{"compound": "Bi3SbTe6", "space_group": "R-3m", "system": "P on Te's site, an ordered alloy, on the 6c site with 3 Bi neighbours at a mean 3.07 Å", "method": "DD-RSH-CAM", "distance between P and its nearest neighbor Bi in the -1 charge state [Å]": 2.72, "off-centre displacement of the P atom at charge -1 [Å]": 0.21}